Computed values

G₀W₀@r2SCAN + r2SCAN relaxation energies gives a Bi substitutional on Sc in monoclinic ordered Sc$_{0.125}$Al$_{0.875}$N (space group Cm) (chemically ordered alloy) (remark: spin-orbit coupling matters here, and is left out; a charge may not be stable; the host's gap may be too narrow; not converged with the cell's size; not checked against measurements) a double acceptor level (−/2−) above E$_v$ of 5.43 eV.
r²SCAN gives a Ga atom (bonded to 4 O; 3.70 Å from the defect) at an O vacancy with one H 2.7 Å away (charge -1; as H on metal; the missing O was bonded to 2 In and 1 Zn; the metals nearest to the vacant site are Zn at 1.7 Å, In at 1.7 Å, In at 2.3 Å, Zn at 3.2 Å and In at 3.3 Å) in amorphous InGaZnO4 of low density (5.53 g/cm³) (remark: not checked against measurements; a learned potential made the glass; metals trap two of the electrons, and in HSE06 such forms are almost never as stable as charge +1; without the cell's charged background, about 0.2 eV higher per unit of positive charge; with the core hole its sign may differ) an initial-state contribution to the Ga 1s binding energy shift from the average over Ga atoms in the defect-free film of 0.33 eV and an initial-state chemical shift of the Ga 1s XPS binding energy from the same atom's defect-free value of -0.18 eV.
r2SCAN+rVV10 predicts that a gain peak (mostly the scissor of NH2 bonded to Si) in the infrared difference spectrum (after less before, reacting groups only, field normal to the surface, 20 cm-1 line width) of the step Ru(dmbd)(CO)3 → Ru(dmbd)(CO)2* + CO (dmbd = 2,3-dimethylbutadiene) on NH$_2$/NH-terminated β-Si$_3$N$_4$(0001) (6.0 NH$_2$ nm⁻², 6.0 NH nm⁻²) (supercell cross-section 1.5 nm²) (remark: not checked against measurements; the product may have lower forms) has an IR intensity increase ΔI per cell, as one line of the same peak height of 25 km/mol.
r²SCAN gives Si migration by the interstitial mechanism in TaB2 (space group P6/mmm) a net Bader charge of the Si atom in the transition state of 1.39 e, a magnetic moment of Si at the transition state of 0 μ_B, a saddle-point relaxation volume of 22.6 Å3, a shortest Si–B separation in the transition-state geometry of 1.90 angstrom and a shortest Si–Ta separation in the transition-state geometry of 2.19 angstrom.
PBEsol on r2SCAN geometries predicts that an Y substitutional on Sc in cubic ScAl (space group Pm$\bar{3}$m) (Δμ$_i$ ≤ 0 and vacancy E$_f$ ≥ 0 as the only bounds on the rich limits, no limits from other compounds) (remark: not checked against measurements) has a heat of solution of bulk yttrium at the Sc-rich limit of 0.23 eV and a heat of solution of bulk yttrium at the Al-rich limit of -0.70 eV.
PBE0-D3(BJ)//ωB97X-D3(BJ) gives the gas-phase reaction BBr(OH)$_2$ + H$_2$O → B(OH)$_3$ + HBr (remark: the same calculation in ωB97M-V missed its lab check on activation energies) a ΔH‡(298 K) relative to separated reactants on the singlet surface of 24.5 kJ/mol.
transition-state theory on RPBE//r2SCAN+rVV10 gives the ligand transfer F* + NbCl5 → Cl* + NbFCl4, which hands Cl to a top Zr atom (originally bonded to 5 F and 3 O) on fluorinated monoclinic ZrO2(-111), with 18.0 F per nm² (1.33 nm² cell) (remark: r2SCAN+rVV10 missed its lab check on barriers; a higher saddle may lie on the way; the starting site has a lower form; the surface is metastable, as it has a lower form) a lg(r/s⁻¹) per free surface site at 150 °C, starting from the gas at a pressure of 1 Torr of -16.5, a lg(r/s⁻¹) per free surface site at 250 °C, starting from the gas at a pressure of 1 Torr of -13.4 and a lg(r/s⁻¹) per free surface site at 350 °C, starting from the gas at a pressure of 1 Torr of -11.3.
rev-vdW-DF2 gives Cl abstraction from adsorbed SiCl$_3$OCH(CH$_2$N(CH$_3$)$_2$)(CH$_3$), giving SiCl$_2$OCH(CH$_2$N(CH$_3$)$_2$)(CH$_3$)* and Cl*, on Ni/Si-terminated NiSi(010) (axes b < a < c) (remark: the surface itself rearranges; it probably has a faster way to split; DFT didn't follow the whole path) a length of the breaking Si-Cl bond in the transition state of 2.18 angstrom, a magnitude of the TS imaginary frequency with the slab atoms held fixed of 93 cm-1, a net adsorbate charge at the transition state from Bader analysis of -0.33 e and a ZPE(TS) − ZPE(reactant state) of -0.02 eV.
r2SCAN+rVV10 gives a Sn adatom on Mg(0001) a nearest-neighbor Mg distance at the lowest-energy site of 2.84 angstrom, an adatom z coordinate at its ground-state site, with the clean surface's topmost atom at z = 0 of 2.05 angstrom and an unsigned Hirshfeld spin moment of the adatom in its ground-state adsorption site of 0.00 μ_B.
LAK on r2SCAN geometries predicts that an O atom (bonded to 2 In and 2 Ga; 3.64 Å from the defect) at an O vacancy (charge 0; the missing O was bonded to 1 In and 2 Ga; nearest metals In at 1.8 Å, Ga at 1.8 Å, Ga at 2.7 Å, Ga at 3.0 Å and In at 3.6 Å) in amorphous In-Ga-O with In:Ga = 2:1 (remark: such values missed their lab check; a learned potential made the glass; the structure isn't a minimum in HSE06; it may ionize in a larger cell) has an electric quadrupole coupling constant C_Q of the O-17 nucleus of 1.47 MHz.
r2SCAN on r2SCAN+rVV10 geometries gives the reaction Si-C + HCl → Si-Cl + H-C of one molecule with one Si-C bond in amorphous silicon oxycarbide with 9% C and no H (modelled as Si42C10O64) (at the bond with the lowest transition state found) (remark: barely checked against measurements; the glass is a bond-switching model; probably about 0.2 eV too low, to judge by coupled cluster on molecules) a transition-state energy above the molecule's lowest state beside the bond of 1.47 eV.
r2SCAN ΔSCF on r2SCAN+rVV10 geometries predicts that a C atom (bonded to H, 2 C and O) of intact adsorbed AlMe2(OiPr) on F-terminated Si(100)-(2×1) (one F per dimer atom) (adsorbate coverage of 0.85 per nm²) (remark: not checked against measurements; at best metastable, as a reacted form is lower; less sure, as electrons probably drifted into a level that the hole pulls down) has a C 1s BE shift from gas-phase DMAI (reference atom: C bonded to H, O and 2 C) of 0.96 eV and a screening contribution to the C 1s CLS vs. C bonded to H, O and 2 C in gas-phase Me2AlOiPr of -1.69 eV.
r2SCAN+rVV10 predicts that a reconstructed α-cristobalite SiO$_2$(101) with NH$_2$, after adsorbing 4.9 HF per nm² (1.63 nm^2 surface supercell) (remark: the surface is metastable, as it has a lower form) has a ⟨q$_{Bader}$⟩, added H, CN_N = 1 of 0.43 e and a d(H-N), mean for added H bonded to 1 N of 1.028 angstrom.
LC-ωPBE-D3(BJ)/SMD//B3LYP-D4 gives the aqueous cleavage of the Ge-Ge bond of GeH3-GeH3 (a cluster model of germanium) by water (helped by H3PO4) (3 further explicit waters, etchant at 1 mol/L, direct path with no adduct) (remark: this method missed its lab check; the change with temperature is unreliable; ωB97M-V's barriers for Ge and SiGe are far above those from measured etch rates) a common logarithm of the transition-state theory (TST) rate per bond per second in 1 molar etchant at 80 °C of -16.4 and a common logarithm of the transition-state theory (TST) rate per bond per second in 1 molar etchant at 160 °C of -12.6.
r²SCAN predicts that a Si dangling bond (backed by two Si and one Ge, a model of the Pb1 centre) with added H near the interface of Si$_{0.5}$Ge$_{0.5}$(001)/SiO$_2$ interface with Si$_{0.5}$Ge$_{0.5}$ pseudomorphically strained to Si (in the Si$_{0.5}$Ge$_{0.5}$, 1.0 Å away from interface 1) (remark: one site in one model; a lower structure may be missing; the same calculation in HSE06 missed its lab check) has a hydrogen binding energy relative to the interstitial 8.4 Å inside Si$_{0.5}$Ge$_{0.5}$, with the Fermi level at the valence band maximum of Si$_{0.5}$Ge$_{0.5}$ (positive if bound) of 2.48 eV, a H trapping energy relative to the H interstitial 8.4 Å into Si$_{0.5}$Ge$_{0.5}$ (positive = bound), E$_F$ at the gap center of Si$_{0.5}$Ge$_{0.5}$ of 2.35 eV and a binding energy (positive if bound) relative to interstitial H 8.4 Å into the Si$_{0.5}$Ge$_{0.5}$, Fermi level at the CBM of Si$_{0.5}$Ge$_{0.5}$ of 2.03 eV.
DD-PBE0 on HSE06 geometries gives W on Hf's site next to Y on Hf's site in monoclinic HfO2 (space group P21/c) (charge -1, spin 1, about C1 symmetry, nucleus: Hf with 7 O at 2.04 to 2.24 Å, 3.4 Å from the atom with the most spin) (remark: hardly checked against measurements for such a metal; the isotropic part lacks core polarization) a Hf-177 isotropic HFCC of 8.58 MHz and a ¹⁷⁷Hf dipolar HFC A$_{dip}$ (A∥ = A$_{iso}$ + 2A_dip) of 0.27 MHz.
DD-PBE0 on HSE06 geometries predicts that a substitutional Cu dopant in diamond-cubic germanium (space group Fd$\bar{3}$m) (at the measured lattice, charge 0, spin 1/2, about Cs symmetry, nucleus: Ge with 4 Ge at 2.45 to 2.48 Å, 3.95 Å from the atom with the most spin, mean of 2 alike) (remark: probably depends on the cell's size; sensitive to the k-mesh; the isotropic part lacks core polarization) has an a$_{iso}$(⁷³Ge) of -2.25 MHz and a b(⁷³Ge) (hyperfine tensor with A∥ = a + 2b) of -0.97 MHz.
r²SCAN gives an O atom (bonded to 2 In and 1 Zn; 3.66 Å from the defect) at interstitial H (charge -1; as a hydroxyl; nearest metals Zn at 2.3 Å, In at 2.5 Å, Zn at 2.5 Å, Zn at 2.7 Å and In at 3.0 Å) in amorphous In-Zn-O with In:Zn = 1:1 (remark: such values missed their lab check; a learned potential made the glass; it may ionize in a larger cell; metals trap two of the electrons, and in HSE06 such forms are almost never as stable as charge +1; includes a lasting rearrangement of the glass) an electric quadrupole coupling constant C_Q of the O-17 nucleus of 5.50 MHz and a η$_Q$ of 0.34.
r²SCAN gives an O atom (bonded to 2 Ga and 1 Zn; 3.79 Å from the defect) at an O vacancy with one H 4.0 Å away (charge +1; as H on metal; the missing O was bonded to 3 Ga; the metals nearest to the vacant site are Ga at 1.7 Å, Ga at 2.1 Å, Ga at 2.4 Å, Ga at 3.0 Å and Ga at 3.4 Å) in amorphous Ga-Zn oxide (Ga:Zn = 5:1) (remark: such values missed their lab check; a learned potential made the glass; includes a lasting rearrangement of the glass) an electric quadrupole coupling constant C_Q of the O-17 nucleus of 5.24 MHz and a η$_Q$ of 0.56.
RPBE on r2SCAN geometries predicts that dissolved Rh in Mo2C (space group Pbcn) (rich limits set by the pure elements or spontaneous vacancies, ignoring other compounds) (remark: not checked against measurements) has a Q$_{int}$ (equilibrium, Mo-rich, from the most stable site) of 4.92 eV and a Q$_{int}$ (equilibrium, C-rich, from the most stable site) of 5.20 eV.
HSE06-D3(BJ)//r2SCAN+rVV10 gives the etch step (*Ge)(*Si)(*SiH)Ge(OH) + H2O(g) + H2O(g) → (*Ge)(*SiH)Ge(OH)2 + *SiH + H2O(g) (H2O breaking the Ge-Si back bond, with a second H2O as the proton's relay) on Si$_{0.5}$Ge$_{0.5}$(100)(2×1) with two H per dimer (one on each atom) (initial Ge coordination: O 1.81, Si 2.40, Si 2.48, Ge 2.45 Å, 2.40 Å bond broken, cell area 1.22 nm²) (remark: its k-points omit Γ, so the gap may be too wide; one random arrangement of the alloy) a theoretical band gap of the thin slab before the reaction step, including surface states of 2.04 eV, a vacuum-referenced highest occupied eigenvalue of the slab prior to the step of -5.27 eV, a vacuum-aligned LUMO level of the starting slab of -3.23 eV, a theoretical band gap of the thin slab at the transition state, including surface states of 1.91 eV, a theoretical thin-slab band gap including surface states after the reaction step and removal of any gaseous product of 2.15 eV and a vacuum-referenced energy of the slab's highest occupied state after reaction and desorption of any volatile product of -5.40 eV.
HSE06 gives interstitial C next to interstitial N in 4H-SiC (space group P63mc) (in its lowest form at each charge) (remark: not checked against measurements) a transition level (+/−) above E$_v$ of 2.64 eV, a pressure derivative of the (+1/-1) level position above the valence-band maximum of 3 meV/GPa and a pressure dependence of the (+1/-1) level depth below E$_C$, d(E$_C$ − E$_T$)/dP of -1 meV/GPa.
HISS predicts that a complex of H in an interstitial position and a Si substitutional on Al in corundum (alumina) (N↑ − N↓ equivalent to 1 μB at q = +1 and 0 μB at q = 0, higher-lying local minimum at q = +1) (remark: one charge is never the lowest (negative U)) has a mass-weighted displacement ΔQ between charge states +1 and 0 of 1.79 amu^½ Å and a maximum displacement of any atom between the q = +1 and q = 0 geometries of 0.46 angstrom.
HSE06 gives a Ti substitutional on Al in w-aluminum nitride (q = -1, 2 unpaired spins) a Ti–N distance to the 3 nearest N neighbors of 2.05 angstrom, a radial force constant k$_r$ between Ti and each of its 3 nearest N neighbours of 9.3 eV/Å², a separation between titanium and its 4th closest neighboring nitrogen atom of 2.21 angstrom and a bond-stretching force constant k between Ti and its 4th closest N atom of 4.9 eV/Å².
HSE06+D3(BJ) gives a W vacancy near the interface of amorphous HfO2 on monolayer WS2 (3.1 Å into the monolayer WS2 from interface 2, at a site bonded to 6 S) (remark: one site in one model; a broken-symmetry spin state) a total spin moment in charge state +4 of 0.00 μ_B, a closest S–S distance across the vacancy at charge +4 of 2.84 angstrom and a maximum Hirshfeld spin moment on a single atom (S), charge state +4 of 0.48 μ_B.
HSE06 on r2SCAN+rVV10 geometries predicts that tetragonal (P42/nmc) ZrO2 with Al on 6.25% of the cation sites and V on 6.25% of the cation sites (stress-free, one quasi-random Zr28Al2V2O64 cell) (remark: not checked against measurements; the tetragonal cell is distorted, and is tetragonal only on average) has a theoretical band gap (counting any defect levels) of 4.02 eV.
r2SCAN+rVV10 gives the band of the skeletal bend at Mo bonded to Cl and three O (mixed with the skeletal bend at In bonded to six O; In-O stretch of O bonded to In and Mo; 2 modes per cell) at the reacting site after the step O-H* + MoO2Cl2 → O-MoO2Cl* + HCl on hydroxylated bixbyite In$_2$O$_3$(111) surface with 3.4 bridging OH/nm² (supercell cross-section 1.8 nm²) (remark: such values missed their lab check in r2SCAN+rVV10; the product may have lower forms) an intensity-weighted mean harmonic frequency of 336 cm-1 and a harmonic wavenumber after deuteration (H → D) of 336 cm-1.
harmonic transition-state theory on RPBE//rev-vdW-DF2 gives breakdown of Ru(CO)$_4$* into Ru(CO)$_3$* and CO* on an Ru(0001) surface carrying a preadsorbed H layer of 9.8 atoms per nm² (cell cross-section 1.02 nm^2) (remark: may be too fast, as any rise to the separated fragments isn't counted) a common logarithm of the reaction probability per surface collision from the gas phase at 300 °C, layer blocking not included of 0.0.
r2SCAN+rVV10//rev-vdW-DF2 predicts that HI adsorbed on CO-precovered Mo(110) with 12.5 CO per nm² (cell cross-section 1.12 nm^2) (remark: the same calculation in rev-vdW-DF2 missed its lab check on clean surfaces) has an adsorption energy (negative values indicate binding) of -0.15 eV.
r²SCAN predicts that the recoil ejection of Br from the surface of Br/Al(110) at a coverage of 8.9 atoms/nm² (outermost Br atom with 1 Br-Al bond to the surface, recoil along the outward surface normal, 0.90 nm² cell, 0 K) (remark: this method missed its lab check on differences between elements' cohesive energies) has an energy required to fully detach neutral Br without re-optimisation of any atomic positions of 4.35 eV.
PBEsol on r2SCAN+rVV10 geometries gives a shorted capacitor of wurtzite Al0.67Sc0.33N (0001) on Pt(111) and under W-ended WN(0001) (8 cation planes thick, ordered alloy with zigzag chains of the rarer cation, fcc Pt and NiAs-type WN strained to fit the film, abrupt single-domain model) (remark: not checked against measurements) a shift in the average of the top and bottom electron barriers on switching the polarization from down to up of 0.12 eV and a net energy change on reversing the polarization from down to up of 2.09 J m⁻².
rev-vdW-DF2 predicts that CCCHCHCO on Rh(100) has a smallest bond length between C of the adsorbate and Rh of the surface of 1.97 angstrom, a smallest bond length between O of the adsorbate and Rh of the surface of 2.21 angstrom, a longest C-C bond length in the adsorbate of 1.46 angstrom, an intramolecular C–H bond length of the adsorbed species of 1.10 angstrom and an intramolecular C–O bond length of the adsorbed species of 1.34 angstrom.